Relaxed structures from a DFT study of the reaction O-H* + Ta(NMe2)5 → O-Ta(NMe2)4* + HNMe2 (first ligand exchange) on amorphous SiO2 with 4.1 OH per nm²

They can include metastable forms, forms that only their symmetry keeps from distorting, and reference structures, such as a clean host or a free molecule. Many lattices were held, and may come from another functional. Learned potentials proposed many of the starting structures, and made any amorphous part.

A slab (8 C, 35 H, 4 N, 60 O, 29 Si and 1 Ta atoms), relaxed in r2SCAN+rVV10 with the first 34 atoms held:
137
Lattice="12.0481 0 0 -0.1842 12.0409 0 0 0 30" pbc="T T F"
H 6.495 8.504 6
H 1.397 2.37 6.221
H 5.891 4.253 6.189
H 11.44 11.547 6.235
O 0.269 11.591 6.618
O 0.771 2.226 6.933
O 8.161 3.645 7.092
H 10.633 4.226 7.212
Si 6.606 3.958 7.436
Si 6.571 8.685 7.449
Si 0.771 0.764 7.654
O 7.192 10.182 7.744
H 2.94 4.14 7.884
Si 9.444 3.98 8.027
O 5.941 2.668 8.148
O 7.549 7.546 8.092
O 5.076 8.57 8.086
O 2.237 0.405 8.21
O 6.488 5.182 8.481
O 9.145 0.083 8.704
O 11.695 0.874 8.784
O 9.067 5.368 8.81
O 3.884 10.753 8.875
O 9.703 2.679 8.951
Si 7.654 6.183 8.968
Si 7.948 10.878 9.001
Si 3.326 0.06 9.346
Si 10.2 1.178 9.301
Si 4.285 9.267 9.312
O 8.806 9.659 9.647
O 2.968 8.441 9.835
O 6.863 11.426 10.101
O 5.329 9.28 10.562
O 2.308 11.819 10.685
Si 3.026 4.287 9.321
O 3.042 5.884 9.439
O 4.474 1.16 9.661
Si 5.366 2.511 9.665
O 4.388 3.742 9.998
O 1.81 3.563 10.114
O 7.346 6.418 10.544
Si 2.859 7.012 10.548
O 6.54 2.62 10.791
O 10.362 1.099 10.902
O 1.397 6.771 11.208
Si 9.169 9.483 11.223
O 11.747 3.275 11.54
O 10.638 10.056 11.491
Si 1.317 3.296 11.637
O 4.13 7.03 11.568
O 9.054 3.194 11.746
O 9.022 7.967 11.718
Si 7.088 11.503 11.711
Si 10.462 2.375 11.902
Si 4.979 8.386 11.914
O 7.992 0.862 12.009
Si 7.63 2.434 11.974
Si 7.7 7.06 11.988
Si 1.992 0.276 12.132
O 8.118 10.338 12.117
O 1.96 1.909 12.209
O 0.306 11.806 12.358
O 6.415 7.945 12.504
O 1.745 4.566 12.577
Si 1.166 6.094 12.665
O 5.837 11.417 12.743
Si 11.399 10.598 12.804
O 4.017 9.243 12.892
H 5.402 4.831 13.227
O 8.047 6.018 13.162
O 11.7 6.052 13.241
O 0.173 9.322 13.343
O 2.721 11.587 13.255
O 10.705 1.865 13.41
O 7.142 2.762 13.483
O 1.911 7.17 13.647
H 3.834 5.494 13.714
H 4.371 2.755 13.929
O 10.365 11.246 13.894
Si 3.326 10.251 13.959
C 4.844 5.272 14.069
H 5.316 6.225 14.326
Si 1.081 8.411 14.329
Si 5.876 11.362 14.4
Si 10.288 0.72 14.464
H 7.921 10.434 14.554
H 2.964 3.454 14.739
O 8.715 0.906 14.776
Si 7.397 1.872 14.836
Si 8.317 6.331 14.761
O 2.218 9.45 14.849
C 4.027 3.2 14.877
Si 11.442 6.21 14.867
O 7.029 10.347 14.912
O 6.187 0.814 15
H 7.356 8.423 14.997
O 4.488 10.756 14.952
O 9.879 6.032 15.107
O 8.174 7.915 15.056
N 4.797 4.381 15.213
O 0.039 7.659 15.332
H 4.111 2.443 15.656
H 11.98 4.187 15.684
O 0.242 5.097 15.692
O 7.425 5.363 15.657
O 11.21 1.013 15.765
H 7.798 3.787 15.82
H 3.202 6.147 16.049
H 3.723 7.847 16.039
O 7.5 2.875 16.094
H 11.107 0.464 16.545
C 3.625 6.945 16.657
Ta 5.849 4.862 16.88
N 4.921 6.564 17.198
H 9.081 4.959 17.31
H 5.576 8.56 17.381
H 2.967 4.376 17.543
H 2.921 7.18 17.468
H 2.922 2.61 17.666
H 5.077 1.375 17.946
N 4.842 3.475 17.895
C 5.471 7.655 17.997
C 3.401 3.519 18.063
C 8.705 4.926 18.331
H 6.5 2.314 18.441
N 7.258 4.964 18.367
H 6.451 7.388 18.391
C 5.41 2.279 18.481
H 9.092 4.013 18.814
H 4.8 7.901 18.832
H 9.138 5.781 18.875
H 3.135 3.591 19.128
H 5.099 2.172 19.532
H 5.729 4.969 19.824
C 6.819 4.959 19.753
H 7.19 4.073 20.294
H 7.202 5.843 20.287

A slab (8 C, 35 H, 4 N, 60 O, 29 Si and 1 Ta atoms), relaxed in r2SCAN+rVV10 with the first 34 atoms held:
137
Lattice="12.0481 0 0 -0.1842 12.0409 0 0 0 30" pbc="T T F"
H 6.495 8.504 6
H 1.397 2.37 6.221
H 5.891 4.253 6.189
H 11.44 11.547 6.235
O 0.269 11.591 6.618
O 0.771 2.226 6.933
O 8.161 3.645 7.092
H 10.633 4.226 7.212
Si 6.606 3.958 7.436
Si 6.571 8.685 7.449
Si 0.771 0.764 7.654
O 7.192 10.182 7.744
H 2.94 4.14 7.884
Si 9.444 3.98 8.027
O 5.941 2.668 8.148
O 7.549 7.546 8.092
O 5.076 8.57 8.086
O 2.237 0.405 8.21
O 6.488 5.182 8.481
O 9.145 0.083 8.704
O 11.695 0.874 8.784
O 9.067 5.368 8.81
O 3.884 10.753 8.875
O 9.703 2.679 8.951
Si 7.654 6.183 8.968
Si 7.948 10.878 9.001
Si 3.326 0.06 9.346
Si 10.2 1.178 9.301
Si 4.285 9.267 9.312
O 8.806 9.659 9.647
O 2.968 8.441 9.835
O 6.863 11.426 10.101
O 5.329 9.28 10.562
O 2.308 11.819 10.685
Si 3.001 4.286 9.33
O 2.967 5.882 9.462
O 4.473 1.168 9.663
Si 5.366 2.523 9.681
O 4.381 3.758 9.986
O 1.802 3.554 10.147
O 7.329 6.443 10.529
Si 2.843 7.018 10.574
O 10.316 1.07 10.905
O 6.503 2.641 10.861
Si 9.227 9.503 11.206
O 1.403 6.798 11.295
O 10.716 10.02 11.473
O 11.729 3.222 11.56
O 4.15 7.008 11.551
Si 1.299 3.28 11.668
O 9.031 7.991 11.706
Si 7.096 11.468 11.705
O 9.032 3.164 11.761
Si 10.434 2.334 11.923
Si 7.679 7.126 11.941
Si 4.958 8.389 11.902
O 7.882 0.856 12.102
Si 7.599 2.439 12.055
O 8.22 10.393 12.098
Si 2.028 0.268 12.153
O 1.975 1.902 12.231
O 0.346 11.79 12.395
O 6.414 8.007 12.482
O 1.684 4.557 12.621
Si 1.15 6.096 12.742
O 5.842 11.193 12.687
O 3.925 9.201 12.839
Si 11.447 10.564 12.808
O 8.015 6.092 13.121
H 5.402 4.715 13.244
O 11.675 6.099 13.325
O 0.237 9.289 13.337
O 2.777 11.588 13.275
O 10.659 1.8 13.419
O 7.248 2.79 13.614
O 1.924 7.126 13.749
H 3.917 5.37 13.93
O 10.385 11.183 13.888
H 4.24 2.621 13.969
Si 3.35 10.221 13.959
C 4.953 5.103 14.176
Si 5.939 11.213 14.336
Si 1.129 8.419 14.379
Si 10.308 0.645 14.494
H 5.462 6.028 14.452
H 7.523 4.337 14.714
Si 8.161 6.417 14.717
H 8.058 10.601 14.664
O 6.199 0.692 14.812
O 8.752 0.848 14.873
Si 7.394 1.775 14.944
H 3.008 3.461 14.92
Si 11.285 6.416 14.892
O 2.256 9.457 14.892
O 7.169 10.279 14.865
O 4.581 10.59 14.927
C 4.04 3.071 14.957
O 9.72 6.729 15.013
H 7.269 8.52 15.112
N 4.994 4.131 15.248
O 7.232 7.568 15.32
O 7.648 5.023 15.399
O 0.067 7.744 15.409
H 4.085 2.271 15.697
O 11.729 5.105 15.74
O 11.281 0.747 15.781
H 3.545 5.738 16.144
H 11.254 1.556 16.298
O 7.288 2.588 16.281
H 4.248 7.368 16.306
H 11.826 5.204 16.69
C 3.995 6.44 16.843
Ta 6.097 4.137 16.977
N 5.17 5.866 17.49
H 4.486 0.849 17.635
H 9.5 5.361 17.551
H 8.169 6.541 17.555
H 3.243 6.711 17.6
H 6.227 1.164 17.769
N 5.006 2.862 18.026
H 2.905 2.678 18.113
C 8.594 5.689 18.092
H 5.908 7.759 18.088
C 5.252 1.435 18.168
N 7.636 4.621 18.221
C 5.586 6.803 18.53
H 9.057 3.087 18.582
C 3.725 3.2 18.63
H 3.547 4.273 18.579
C 8.171 3.555 19.047
H 8.921 6.055 19.079
H 6.393 6.387 19.127
H 5.205 1.143 19.227
H 7.432 2.768 19.206
H 4.739 7.026 19.196
H 3.699 2.887 19.684
H 8.473 3.937 20.035

A slab (8 C, 35 H, 4 N, 60 O, 29 Si and 1 Ta atoms), relaxed in r2SCAN+rVV10 with the first 34 atoms held:
137
Lattice="12.0481 0 0 -0.1842 12.0409 0 0 0 30" pbc="T T F"
H 6.495 8.504 6
H 1.397 2.37 6.221
H 5.891 4.253 6.189
H 11.44 11.547 6.235
O 0.269 11.591 6.618
O 0.771 2.226 6.933
O 8.161 3.645 7.092
H 10.633 4.226 7.212
Si 6.606 3.958 7.436
Si 6.571 8.685 7.449
Si 0.771 0.764 7.654
O 7.192 10.182 7.744
H 2.94 4.14 7.884
Si 9.444 3.98 8.027
O 5.941 2.668 8.148
O 7.549 7.546 8.092
O 5.076 8.57 8.086
O 2.237 0.405 8.21
O 6.488 5.182 8.481
O 9.145 0.083 8.704
O 11.695 0.874 8.784
O 9.067 5.368 8.81
O 3.884 10.753 8.875
O 9.703 2.679 8.951
Si 7.654 6.183 8.968
Si 7.948 10.878 9.001
Si 3.326 0.06 9.346
Si 10.2 1.178 9.301
Si 4.285 9.267 9.312
O 8.806 9.659 9.647
O 2.968 8.441 9.835
O 6.863 11.426 10.101
O 5.329 9.28 10.562
O 2.308 11.819 10.685
Si 3.001 4.287 9.33
O 2.97 5.883 9.459
O 4.472 1.168 9.664
Si 5.365 2.524 9.68
O 4.38 3.757 9.986
O 1.801 3.556 10.147
O 7.327 6.445 10.528
Si 2.843 7.017 10.572
O 10.319 1.069 10.905
O 6.502 2.645 10.859
Si 9.224 9.504 11.207
O 1.404 6.796 11.292
O 4.15 7.008 11.55
O 10.712 10.026 11.478
O 11.729 3.221 11.564
Si 1.299 3.283 11.668
O 9.03 7.993 11.705
Si 7.095 11.469 11.706
O 9.031 3.165 11.759
Si 10.432 2.334 11.921
Si 7.678 7.126 11.941
Si 4.958 8.389 11.901
O 7.881 0.858 12.095
Si 7.597 2.441 12.053
O 8.222 10.397 12.1
Si 2.029 0.271 12.15
O 1.974 1.904 12.232
O 0.348 11.792 12.396
O 6.413 8.009 12.482
O 1.683 4.557 12.623
Si 1.153 6.099 12.743
O 5.843 11.194 12.692
O 3.922 9.204 12.836
Si 11.452 10.563 12.809
O 8.014 6.091 13.119
H 5.382 4.725 13.247
O 11.683 6.111 13.334
O 0.24 9.288 13.336
O 2.773 11.593 13.278
O 10.654 1.805 13.422
O 7.248 2.791 13.611
O 1.939 7.131 13.738
O 10.422 11.191 13.918
H 4.2 2.661 13.983
H 3.918 5.396 13.964
Si 3.348 10.222 13.955
C 4.957 5.116 14.19
Si 5.932 11.222 14.342
Si 1.135 8.412 14.375
Si 10.301 0.658 14.504
H 5.479 6.037 14.456
H 7.498 4.347 14.714
Si 8.165 6.418 14.715
O 6.186 0.703 14.81
H 8.037 10.685 14.796
O 8.738 0.831 14.855
Si 7.388 1.779 14.943
Si 11.293 6.413 14.916
O 2.248 9.467 14.89
O 7.158 10.295 14.888
O 4.573 10.595 14.927
C 4.035 3.097 14.984
H 3.005 3.494 14.99
O 9.724 6.719 15.008
H 7.286 8.529 15.108
N 5.009 4.143 15.258
O 7.241 7.576 15.311
O 7.66 5.025 15.4
O 0.086 7.735 15.411
H 4.1 2.285 15.71
O 11.17 0.922 15.842
H 11.268 4.37 15.881
O 11.762 5.194 15.867
H 11.919 0.362 16.049
H 3.562 5.756 16.158
O 7.303 2.589 16.28
H 4.284 7.376 16.345
C 4.011 6.445 16.869
Ta 6.108 4.137 16.996
N 5.174 5.852 17.523
H 9.51 5.437 17.624
H 8.13 6.559 17.552
H 3.251 6.712 17.618
H 4.486 0.847 17.661
H 6.234 1.154 17.74
N 5.026 2.856 18.046
C 8.568 5.731 18.115
C 5.273 1.427 18.171
H 2.93 2.654 18.21
N 7.646 4.628 18.22
H 5.867 7.733 18.203
H 9.112 3.148 18.619
H 3.57 4.26 18.63
C 5.563 6.753 18.603
C 3.763 3.191 18.69
C 8.196 3.578 19.058
H 8.839 6.121 19.11
H 5.26 1.129 19.229
H 7.482 2.763 19.192
H 6.374 6.331 19.189
H 4.707 6.932 19.27
H 3.778 2.892 19.748
H 8.455 3.967 20.056

A slab (8 C, 35 H, 4 N, 60 O, 29 Si and 1 Ta atoms), relaxed in r2SCAN+rVV10 with the first 34 atoms held:
137
Lattice="12.0481 0 0 -0.1842 12.0409 0 0 0 30" pbc="T T F"
H 6.495 8.504 6
H 1.397 2.37 6.221
H 5.891 4.253 6.189
H 11.44 11.547 6.236
O 0.269 11.59 6.618
O 0.771 2.226 6.933
O 8.161 3.645 7.092
H 10.634 4.226 7.212
Si 6.606 3.958 7.436
Si 6.571 8.685 7.449
Si 0.771 0.764 7.654
O 7.192 10.182 7.744
H 2.94 4.14 7.884
Si 9.444 3.98 8.027
O 5.941 2.668 8.148
O 7.549 7.546 8.092
O 5.076 8.57 8.086
O 2.237 0.405 8.21
O 6.488 5.182 8.481
O 9.145 0.083 8.704
O 11.695 0.874 8.784
O 9.067 5.368 8.81
O 3.884 10.753 8.875
O 9.703 2.679 8.951
Si 7.654 6.183 8.968
Si 7.948 10.878 9
Si 3.326 0.06 9.346
Si 10.2 1.178 9.301
Si 4.285 9.267 9.312
O 8.806 9.659 9.647
O 2.968 8.441 9.835
O 6.863 11.426 10.101
O 5.329 9.28 10.562
O 2.308 11.819 10.685
Si 3.019 4.299 9.327
O 3.026 5.894 9.46
O 4.472 1.162 9.66
Si 5.365 2.513 9.669
O 4.383 3.745 9.996
O 1.802 3.599 10.139
O 7.308 6.425 10.531
Si 2.849 7.021 10.573
O 6.523 2.61 10.814
O 10.344 1.095 10.903
Si 9.189 9.469 11.218
O 1.398 6.788 11.262
O 11.713 3.295 11.519
O 10.669 10 11.515
Si 1.28 3.322 11.649
O 4.126 7.033 11.589
O 8.995 7.954 11.711
Si 7.105 11.49 11.705
O 9.031 3.184 11.758
Si 10.445 2.376 11.902
Si 4.961 8.403 11.915
Si 7.607 2.433 12.013
Si 7.653 7.073 11.965
Si 1.991 0.285 12.133
O 7.963 0.857 12.063
O 8.165 10.351 12.107
O 1.924 1.92 12.196
O 0.315 11.793 12.366
O 6.402 7.982 12.505
O 1.682 4.58 12.629
Si 1.16 6.133 12.734
O 5.852 11.317 12.714
Si 11.407 10.59 12.827
O 3.977 9.268 12.856
O 7.943 6.01 13.135
O 11.706 6.161 13.338
O 2.746 11.633 13.268
O 10.726 1.855 13.394
O 0.217 9.342 13.386
O 7.128 2.78 13.518
H 5.121 4.778 13.624
H 4.157 2.454 13.683
O 1.96 7.191 13.694
O 10.344 11.256 13.885
Si 3.362 10.288 13.956
H 3.666 5.38 14.449
Si 1.161 8.459 14.372
Si 5.958 11.278 14.364
Si 10.325 0.732 14.484
H 2.719 3.045 14.54
H 8 10.357 14.484
C 4.658 4.937 14.609
C 3.748 2.688 14.677
Si 8.297 6.324 14.708
O 9.709 7.145 14.736
O 6.27 0.731 14.921
O 8.797 1.063 14.892
Si 7.39 1.904 14.895
Si 11.212 6.572 14.864
O 2.287 9.497 14.885
O 7.117 10.246 14.859
O 4.562 10.717 14.938
H 5.268 5.664 15.156
H 7.033 8.14 15.175
H 3.724 1.757 15.251
N 4.565 3.685 15.337
O 7.143 7.208 15.418
O 0.158 7.75 15.429
O 8.594 4.963 15.508
O 11.322 0.806 15.758
H 7.963 4.233 15.767
O 11.29 5.3 15.858
H 10.406 4.897 15.956
H 11.394 1.648 16.216
O 7.238 2.864 16.155
H 2.461 4.478 16.363
Ta 5.378 3.372 17.089
C 2.412 4.394 17.449
H 4.023 11.898 17.364
H 6.484 11.94 17.636
H 1.562 3.742 17.707
H 3.275 1.314 17.772
N 5.365 1.548 17.868
H 2.178 5.389 17.858
H 4.877 6.215 17.943
H 6.514 6.891 17.937
C 4.167 0.738 18.021
N 3.655 3.88 17.988
N 6.427 4.789 18.004
H 7.451 1.402 18.149
H 8.436 5.409 18.183
C 6.548 0.8 18.257
H 8.186 3.659 18.264
C 5.883 6.094 18.35
C 7.762 4.623 18.552
H 4.069 0.378 19.056
H 6.47 0.473 19.304
C 3.573 3.793 19.437
H 5.833 6.222 19.442
H 7.743 4.684 19.65
H 2.758 3.121 19.747
H 4.506 3.409 19.859
H 3.373 4.778 19.884

A slab (8 C, 35 H, 4 N, 60 O, 29 Si and 1 Ta atoms), relaxed in r2SCAN+rVV10 with the first 34 atoms held:
137
Lattice="12.0481 0 0 -0.1842 12.0409 0 0 0 30" pbc="T T F"
H 6.495 8.504 6
H 1.397 2.37 6.221
H 5.891 4.253 6.189
H 11.44 11.547 6.236
O 0.269 11.59 6.618
O 0.771 2.226 6.933
O 8.161 3.645 7.092
H 10.634 4.226 7.212
Si 6.606 3.958 7.436
Si 6.571 8.685 7.449
Si 0.771 0.764 7.654
O 7.192 10.182 7.744
H 2.94 4.14 7.884
Si 9.444 3.98 8.027
O 5.941 2.668 8.148
O 7.549 7.546 8.092
O 5.076 8.57 8.086
O 2.237 0.405 8.21
O 6.488 5.182 8.481
O 9.145 0.083 8.704
O 11.695 0.874 8.784
O 9.067 5.368 8.81
O 3.884 10.753 8.875
O 9.703 2.679 8.951
Si 7.654 6.183 8.968
Si 7.948 10.878 9
Si 3.326 0.06 9.346
Si 10.2 1.178 9.301
Si 4.285 9.267 9.312
O 8.806 9.659 9.647
O 2.968 8.441 9.835
O 6.863 11.426 10.101
O 5.329 9.28 10.562
O 2.308 11.819 10.685
Si 3.012 4.294 9.33
O 3.002 5.89 9.469
O 4.473 1.163 9.662
Si 5.367 2.516 9.671
O 4.38 3.746 9.992
O 1.797 3.592 10.148
O 7.324 6.419 10.538
Si 2.849 7.023 10.578
O 6.533 2.63 10.809
O 10.356 1.092 10.903
Si 9.204 9.473 11.211
O 1.405 6.799 11.292
O 10.697 9.99 11.471
O 11.729 3.272 11.569
O 4.132 7.031 11.584
Si 1.296 3.313 11.665
O 9.01 7.959 11.713
Si 7.114 11.489 11.705
O 9.051 3.175 11.794
Si 10.457 2.345 11.936
Si 4.964 8.402 11.911
O 7.97 0.861 12.025
Si 7.612 2.433 12.011
Si 7.662 7.087 11.965
Si 2.016 0.286 12.14
O 8.184 10.357 12.101
O 1.961 1.921 12.211
O 0.344 11.784 12.378
O 6.411 8 12.491
O 1.7 4.577 12.639
O 5.874 11.326 12.735
Si 1.185 6.125 12.757
O 3.972 9.263 12.849
Si 11.429 10.569 12.79
O 7.949 6.06 13.176
O 0.24 9.306 13.332
O 2.784 11.642 13.266
O 10.738 1.804 13.422
O 11.727 6.137 13.383
O 7.119 2.753 13.519
O 1.975 7.174 13.731
O 10.35 11.197 13.838
Si 3.382 10.291 13.95
Si 1.18 8.468 14.355
Si 5.964 11.285 14.387
Si 10.319 0.658 14.496
H 8.032 10.431 14.529
H 1.478 2.728 14.553
Si 8.244 6.482 14.732
O 8.746 0.925 14.781
O 9.709 7.214 14.757
Si 7.399 1.849 14.871
Si 11.201 6.637 14.859
O 2.283 9.521 14.872
O 7.142 10.265 14.868
O 4.581 10.679 14.944
O 6.23 0.734 14.97
H 7.041 8.362 15.127
H 3.366 1.574 15.242
O 7.117 7.424 15.368
O 0.159 7.797 15.43
H 0.089 2.94 15.62
C 1.18 2.864 15.6
O 8.36 5.133 15.638
O 11.184 0.761 15.819
H 1.637 3.82 15.926
H 9.27 4.965 15.942
O 11.112 5.384 15.901
H 7.571 3.709 16.047
H 11.855 4.775 15.993
O 7.344 2.765 16.177
C 3.072 1.637 16.3
N 1.63 1.768 16.436
H 9.41 11.187 16.468
H 3.598 2.508 16.722
H 10.061 9.54 16.65
H 3.435 0.741 16.801
C 9.815 10.474 17.181
Ta 0.268 0.612 17.436
H 1.453 9.914 17.37
H 3.113 10.523 17.508
H 9.007 10.235 17.887
N 10.964 11.02 17.889
C 2.142 10.454 18.022
H 1.079 3.402 18.348
N 1.614 11.764 18.347
H 11.49 4.065 18.598
N 11.635 1.958 18.697
H 11.408 9.123 18.74
C 0.151 3.283 18.908
H 2.292 9.856 18.933
H 3.656 0.463 19.044
C 11.212 10.164 19.043
H 9.649 2.53 19.144
H 9.994 0.797 19.32
C 2.604 0.388 19.355
H 2.236 1.398 19.546
C 10.403 1.796 19.463
H 0.01 10.524 19.627
H 10.328 10.141 19.697
H 0.365 3.444 19.975
H 2.396 11.867 20.302
H 10.595 1.955 20.534
